{"formula": "the gas-phase reaction Ba(OtBu)2 → Ba(OH)(OtBu) + Me2C=CH2", "xc": "ωB97M-V//PBE0-D3(BJ) in PySCF", "remark": "not checked against measurements", "enthalpy of activation at 298 K (one step) [kJ/mol]": 252.8}
{"formula": "gas-phase reaction Ti(NEtMe)4 → Ti(NHMe)(NEtMe)3 + C2H4", "xc": "r2SCAN-D4//PBE0-D3(BJ)", "remark": "not checked against measurements", "enthalpy of activation at 298 K (one step) [kJ/mol]": 255.2}
{"formula": "oxidative addition step Ir(acac)(CO)2 (g) + NH3 (g) → IrH(acac)(NH2)(CO)2 (g)", "case": "acac: acetylacetonate", "xc": "ωB97M-V//ωB97X-D3(BJ)", "remark": "this method missed its lab check on activation energies", "enthalpy of activation at 298 K (singlet pathway, from separated reactants) [kJ/mol]": 160.8}
{"formula": "gas-phase reaction Ru(cyclo[CHCHCHCHN])(EtCp) + SiH(NH2)3 → RuH(cyclo[CHCHCHCHN]) + Si(NH2)3(cyclo[C(CH2CH3)CHCHCHCH])", "case": "second reactant: a molecular model of a hydride on nitride; surface modeled: silicon nitride", "xc": "r2SCAN-D4//ωB97X-D3(BJ)", "remark": "not checked against measurements; the saddle lies below the separated products; another of the model's groups binds in the highest saddle, which may lie too low", "enthalpy of activation at 298 K (singlet pathway, from separated reactants) [kJ/mol]": 190.0}
{"formula": "gas-phase reaction Ba(iPr-amd)2 + H2O → Ba(OH)(iPr-amd) + HiPr-amd", "case": "iPr-amd: N,N'-diisopropylacetamidinato", "xc": "ωB97M-V//PBE0-D3(BJ)", "remark": "not checked against measurements; the saddle lies below the separated products; the reactants first form a complex; the barrier from the reactants' complex may be much higher", "enthalpy of activation at 298 K (one step, relative to separated reactants) [kJ/mol]": -70.9, "activation Gibbs energy ΔG‡ at 298 K and 1 bar for a single step, with separated reactants as the zero of energy [kJ/mol]": -28, "activation Gibbs energy ΔG‡ at 500 K and 1 bar for a single step, with separated reactants as the zero of energy [kJ/mol]": 2, "activation Gibbs energy ΔG‡ at 700 K and 1 bar for a single step, with separated reactants as the zero of energy [kJ/mol]": 32}
{"formula": "gas-phase reaction Ru(C6H6) + C6H5OH → RuH(OC6H5)(C6H6)", "case": "second reactant: a molecular model of a phenolic hydroxyl; surface modeled: an oxidised carbon mask, or a resist", "xc": "PBE0-D3(BJ)//ωB97X-D3(BJ) (ωB97X-V for some structures)", "remark": "not checked against measurements; another of the model's groups binds in the highest saddle, which may lie too low", "H(TS) − H(separated reactants) at 298 K on the triplet (S = 1) surface [kJ/mol]": 4.3}
{"formula": "gas-phase reaction GaH3 → GaH + H2", "xc": "ωB97M-V//PBE0-D3(BJ)", "remark": "not checked against measurements", "enthalpy of activation at 298 K (one step) [kJ/mol]": 239.9, "one-step Gibbs energy of the transition state relative to the reactants at 298 K and 1 bar [kJ/mol]": 235, "one-step Gibbs energy of the transition state relative to the reactants at 500 K and 1 bar [kJ/mol]": 232, "one-step Gibbs energy of the transition state relative to the reactants at 700 K and 1 bar [kJ/mol]": 228}
{"formula": "gas-phase oxidative addition Rh(MeCp) + HI → RhH(MeCp)I", "xc": "r2SCAN-D4//ωB97X-D3(BJ)", "remark": "the same calculation in ωB97M-V missed its lab check on activation energies", "H(TS) − H(separated reactants) at 298 K on the triplet (S = 1) surface [kJ/mol]": -87.5}
{"formula": "gas-phase reaction IrI3 + NH3 → IrI2(NH2) + HI", "xc": "ωB97M-V//PBE0-D3(BJ)", "remark": "not checked against measurements; unsure, as CCSD(T) disagrees; a ground state's spin is unsure; the products need a change of spin; the barrier from the reactants' complex may be much higher", "enthalpy of activation at 298 K (one step, relative to separated reactants) [kJ/mol]": 46.9, "activation Gibbs energy ΔG‡ at 298 K and 1 bar for a single step, with separated reactants as the zero of energy [kJ/mol]": 91, "activation Gibbs energy ΔG‡ at 500 K and 1 bar for a single step, with separated reactants as the zero of energy [kJ/mol]": 120, "activation Gibbs energy ΔG‡ at 700 K and 1 bar for a single step, with separated reactants as the zero of energy [kJ/mol]": 149}
{"formula": "gas-phase protolysis Ir(C2H4)2Cp + N2H4 → Ir(NH2NH)(C2H4)2 + CpH", "xc": "PBE0-D3(BJ)//ωB97X-D3(BJ)", "remark": "the same calculation in ωB97M-V missed its lab check on activation energies; the saddle lies below the separated products", "enthalpy of activation at 298 K (singlet pathway, from separated reactants) [kJ/mol]": 130.0}
{"formula": "gas-phase reaction S(OMe)2 → SH(OMe) + HCHO", "xc": "r2SCAN-D4//PBE0-D3(BJ)", "remark": "not checked against measurements", "enthalpy of activation at 298 K (one step) [kJ/mol]": 294.0}
{"formula": "gas-phase reaction Ga(NEt2)3 + H2S → Ga(NEt2)2(SH) + HNEt2", "xc": "ωB97M-V//PBE0-D3(BJ)", "remark": "not checked against measurements; the reactants first form a complex; the barrier from the reactants' complex may be much higher", "enthalpy of activation at 298 K (one step, relative to separated reactants) [kJ/mol]": -4.3, "activation Gibbs energy ΔG‡ at 298 K and 1 bar for a single step, with separated reactants as the zero of energy [kJ/mol]": 45, "activation Gibbs energy ΔG‡ at 500 K and 1 bar for a single step, with separated reactants as the zero of energy [kJ/mol]": 80, "activation Gibbs energy ΔG‡ at 700 K and 1 bar for a single step, with separated reactants as the zero of energy [kJ/mol]": 113}
{"formula": "gas-phase reaction GeCl3(NEtMe) → GeHCl3 + MeN=CHMe", "xc": "CCSD(T)//PBE0-D3(BJ)", "remark": "not checked against measurements", "enthalpy of activation at 298 K (one step) [kJ/mol]": 281.6}
{"formula": "gas-phase conversion of Al(CH3)3 to Al(CH3O)(CH3)2 via protonolysis by CH3OH with release of CH4", "xc": "PW6B95-D3(BJ)//ωB97X-D3(BJ)", "remark": "the same calculation in ωB97M-V missed its lab check on activation energies", "enthalpy of activation at 298 K (singlet pathway, from separated reactants) [kJ/mol]": -20.4}
{"formula": "the gas-phase reaction SiH3(NSi2H6) + H2O → SiH3(OH) + disilazane", "case": "NSi2H6: disilylamido", "xc": "r2SCAN-D4//PBE0-D3(BJ)", "remark": "not checked against measurements; the barrier from the reactants' complex may be much higher", "enthalpy of activation at 298 K (one step, relative to separated reactants) [kJ/mol]": 93.6}
{"formula": "gas-phase addition Mo((CH3)3CN)2(N(CH3)2)2 + H2O → Mo((CH3)3CNH)((CH3)3CN)(N(CH3)2)2(OH)", "xc": "r2SCAN-D4//ωB97X-D3(BJ)", "remark": "not checked against measurements", "enthalpy of activation at 298 K (singlet pathway, from separated reactants) [kJ/mol]": 30.7}
{"formula": "gas-phase reaction SnEt4 + NH3 → SnEt3(NH2) + C2H6", "xc": "ωB97M-V//PBE0-D3(BJ)", "remark": "not checked against measurements; the barrier from the reactants' complex may be much higher", "enthalpy of activation at 298 K (one step, relative to separated reactants) [kJ/mol]": 170.8, "activation Gibbs energy ΔG‡ at 298 K and 1 bar for a single step, with separated reactants as the zero of energy [kJ/mol]": 214, "activation Gibbs energy ΔG‡ at 500 K and 1 bar for a single step, with separated reactants as the zero of energy [kJ/mol]": 243, "activation Gibbs energy ΔG‡ at 700 K and 1 bar for a single step, with separated reactants as the zero of energy [kJ/mol]": 271}
{"formula": "gas-phase reaction TeH(SH) → Te + H2S", "xc": "CCSD(T)//PBE0-D3(BJ)", "remark": "not checked against measurements; the products need a change of spin", "enthalpy of activation at 298 K (one step) [kJ/mol]": 136.3}
{"formula": "bimolecular gas-phase exchange NbF5 + SiCl4 → NbClF4 + SiCl3F", "xc": "PW6B95-D3(BJ)//ωB97X-D3(BJ)", "remark": "not checked against measurements", "enthalpy of activation at 298 K (singlet pathway, from separated reactants) [kJ/mol]": 55.8}
{"formula": "gas-phase reaction Hf(NMe2)3(NEtMe) → HfH(NMe2)3 + MeN=CHMe", "xc": "PBE0-D3(BJ)", "remark": "not checked against measurements; the saddle lies below the separated products", "enthalpy of activation at 298 K (one step) [kJ/mol]": 167.3, "Δ‡S (one step, 298 K, 1 bar) [J/(mol K)]": -10}
{"formula": "gas-phase reaction MgMe2 + H2O → MgMe(OH) + CH4", "xc": "PBE0-D3(BJ)", "remark": "not checked against measurements; the reactants first form a complex; the barrier from the reactants' complex may be much higher", "enthalpy of activation at 298 K (one step, relative to separated reactants) [kJ/mol]": -40.7, "S(TS) − ΣS(separated reactants) at 298 K and 1 bar, one step [J/(mol K)]": -124}
{"formula": "gas-phase reaction Si(NMe2)4 + H2O → Si(NMe2)3(OH) + HNMe2", "xc": "CCSD(T)//PBE0-D3(BJ)", "remark": "not checked against measurements; the barrier from the reactants' complex may be much higher", "enthalpy of activation at 298 K (one step, relative to separated reactants) [kJ/mol]": 102.3}
{"formula": "the gas-phase reaction GaH2Cl → GaH + HCl", "xc": "ωB97M(2)//PBE0-D3(BJ)", "remark": "not checked against measurements", "enthalpy of activation at 298 K (one step) [kJ/mol]": 233.0}
{"formula": "homogeneous gas reaction AlH(CH3)2 + H → AlH(CH2)(CH3) + H2 (abstraction by H)", "xc": "r2SCAN-D4//ωB97X-D3(BJ)", "remark": "the same calculation in ωB97M-V missed its lab check on activation energies", "activation enthalpy at 298 K relative to the separated reactants on the doublet surface [kJ/mol]": 0.1}